Simulation summary

crystal, symmetry, method, Bader partial charge averaged over Pt sites [e], Bader partial charge averaged over Ti sites [e], Bader partial charge averaged over Al sites [e]
Pt2TiAl, Pmmn, r2SCAN meta-GGA, -1.73, 1.57, 1.89